DFT-PBEsol gives ScAl3O6 (space group No. 164) (remark: doubtful) an electron effective mass of 1.93 m_e.